[r²SCAN+D3(BJ)] In7GaTe2Se6 [P3m1], neutral Ga-on-Se antisite (site 6 of 6), 48-atom cell: net spin magnetization integrated over the cell = 1 μB, largest on-site spin moment = 0.181 μB
[hybrid DFT (HSE06)] TiMoAl₆ [P4/mmm, No. 123], V_Ti× center, 32-atom supercell, elemental reference states (remark: doubtful: it includes the strain energy of another functional's geometry): ΔEf = 3.26 eV
[DFT (LDA)] Sr₂CuSb [I4/mmm, No. 139]: volume = 27.6 Å^3/atom
[hybrid DFT (HSE06)] BaNb₆AgO₉ [Cm, No. 8], near configuration (remark: doubtful: it includes the strain energy of another functional's geometry): energy of the pair relative to the two isolated defects = -1.084 eV
[BEEF-vdW] Pd₃AuZn₄ [P4/mmm, No. 123]: D(E) averaged from about 0.2 eV below to about 0.2 eV above EF = 0.293 states/eV per atom
[hybrid DFT (HSE06)] LiScAs₂O₇ [C2, No. 5], Hᵢ× center, 33-atom supercell: largest displacement magnitude among host-lattice atoms = 0.571 Å
[DFT (r2SCAN)] ZrTiZn₄ [F4̄3m, No. 216]: a = 7.222 Å
[SG4] Ta5W4Cu [P4/mmm], (101) surface, 12.6 Å film (remark: doubtful: it includes the strain energy of another functional's geometry): E_surf = 3.61 J/m2
[hybrid DFT (HSE06)] triclinic La₂W₂O₉, Ag_W center (5-fold site), 1-in-4 replacement: a = 7.108 Å, unit-cell parameter b = 7.370 Å, c lattice constant = 7.430 Å, per-atom volume change ΔV/V0 = 1.802 %
[hybrid DFT (HSE06)] YMnPdSi₂ (100) [I4̄m2, No. 119], film thickness 8.0 Å: total magnetic moment per atom = 0.85 μB/atom
[MN15-L] tetrataenite (NiFe): D(E) averaged from about 0.4 eV below to about 0.4 eV above EF = 0.606 states/eV per atom, spin polarisation in the vicinity of the Fermi level = -59.32 %, largest on-site spin moment = 3.029 μB [observed: Fe0.5Ni0.5 (alloy, Fm-3m): ordered moment 2.54 μB (single crystal, for Fe, 300 K, disordered, neutron scattering)]
[r²SCAN+D3(BJ)-ATM] MgCd2STe2 [Cm], (010) surface, 4.4 Å film: ionization potential (IP) = 6.06 eV
[DFT-PBEsol] Ba₆Ni₂S₃O₅ [C2, No. 5]: largest on-site spin moment = 1.259 μB
[DFT-PBEsol] Mn₃N [P6̄m2, No. 187]: volume = 8.9 Å^3/atom
[hybrid DFT (HSE06)] IrCo₄Ni₃ (112̄0) [P3m1, No. 156], film thickness 3.8 Å: vacuum work function = 4.22 eV
[SevenNet-l3i5 (machine-learned potential)] Sr₂CuP₂O₈ (001) [C2/m, No. 12], film thickness 18.8 Å (remark: not the ground state): E_surf = 0.37 J/m2